DFT results

When SnSi3O8 (P-4) is calculated with SevenNet-l3i5+D3(BJ) (machine-learned potential) (remark: without LO-TO splitting), the highest optical phonon frequency at Γ is 1078 cm⁻¹.